Q: What does LDA (VWN) give for the Fe-Ni compound Fe<sub>3</sub>Ni<sub>2</sub> in Fmmm, orthorhombic ((001)-plane biaxial strain: -0.5%)?
A: The D(E) averaged from about 0.2 eV below to about 0.2 eV above E<sub>F</sub> is 1.159 states/eV per atom, the degree of spin polarisation around E<sub>F</sub> is -4.96 % and the highest spin moment of any atom is 2.286 μ_B.
As measured, unstrained Fe0.6Ni0.4 (alloy, Fm-3m) has an ordered moment of 2.44 μB (polycrystal, for Fe, 298 K, disordered, neutron scattering).

Q: What does GGA-PBE give for the indium lithium oxide InLiO in P4<sub>2</sub>22, tetragonal (under 2 GPa)?
A: The ΔV/V<sub>0</sub> is -3.878 %.

Task: estimate the MACE-MPA-0 (machine-learned potential) result for RbTlBi2O4 in C2 (-1% uniaxial strain along [100]).
Answer: E<sub>strained</sub> − E<sub>unstrained</sub> 0.101 meV/atom and σ (uniaxial, tension positive) -0.176 GPa

Task: estimate the GGA-PBE result for ordered ZnHf<sub>0.5</sub>Ti<sub>0.5</sub>O<sub>3</sub> in C2/m, monoclinic.
Answer: heat of formation -2.47 eV/atom

Q: What does rev-vdW-DF2 give for GeBi<sub>2</sub>Te<sub>4</sub> in R-3m, rhombohedral?
A: The a is 4.363 angstrom, the lattice parameter c is 41.41 angstrom, the ρ is 7.306 g/cm3, the mean nearest-neighbor separation is 3.050 angstrom, the minimum first-shell distance around Bi is 3.075 angstrom and the longest Bi bond length in the first coordination shell is 3.273 angstrom.
Experiment gives GeBi2Te4 (R-3m) a = 4.322 Å (trigonal) and a density of 7.512 g/cm³ (trigonal, X-ray density).

Task: estimate the vdW-DF-cx result for ordered Ge<sub>0.5</sub>Si<sub>0.5</sub>O<sub>2</sub> in I-4, tetragonal (ε_[001] = -1%, uniaxial).
Answer: calculated direct gap E<sub>g</sub>,dir 4.895 eV

Task: estimate the HSE06@PBE result for the gallium aluminum nitride Ga<sub>5</sub>AlN<sub>6</sub> in P31m, trigonal.
Answer: calculated band gap 3.34 eV

Q: What does rev-vdW-DF2 give for beta-SnS in Cmcm (-0.8% uniaxial strain along [001])?
A: The longest S bond length in the first coordination shell is 2.902 angstrom and the avg. transverse strain ε<sub>T</sub> is 0.241 %.

Task: estimate the r2SCAN+D3(BJ) result for a sheet of Ge<sub>2</sub>P<sub>2</sub>Te (strained -1.2% along both in-plane axes).
Answer: D(E) averaged from about 0.2 eV below to about 0.2 eV above E<sub>F</sub> 0.342 states/eV per atom, E<sub>strained</sub> − E<sub>unstrained</sub> 3.856 meV/atom and avg. in-plane σ<sub>2D</sub> (tension > 0) -2.314 N/m

Task: estimate the SevenNet-l3i5 (machine-learned potential) result for Zn2SSe in P3m1 (+2% biaxial strain in the (0001) plane).
Answer: V/N 22.6 Å3/atom

Task: estimate the RPBE result for the lead ruthenium oxide PbRuO<sub>3</sub> in Pm-3m, cubic.
Answer: total DOS at the Fermi energy 0.437 states/eV per atom, degree of spin polarisation around E<sub>F</sub> -13.31 % and highest spin moment of any atom 1.288 μ_B

Task: estimate the PET-OMAD-S+D3(BJ) (machine-learned potential) result for ordered CuInS<sub>1.5</sub>Se<sub>0.5</sub> in C2, monoclinic.
Answer: bulk modulus K 76 GPa

Q: What does PET-MAD-S 1.6 (machine-learned potential) give for Zn6S4SeTe in P3m1?
A: The V/N is 21.5 Å3/atom.

Q: What does HSE06@PBE give for Bi<sub>2</sub>OTe<sub>2</sub> in P4/nmm, tetragonal?
A: The calculated band gap is 0.72 eV.

Q: What does r²SCAN give for ordered Si<sub>0.5</sub>Ge<sub>0.5</sub> in P-6m2, hexagonal?
A: The calculated direct gap E<sub>g</sub>,dir is 0.469 eV.

Q: What does r²SCAN give for a sheet of BiSbSeTe<sub>2</sub> (remark: doubtful)?
A: The VBM depth below vacuum is 5.40 eV.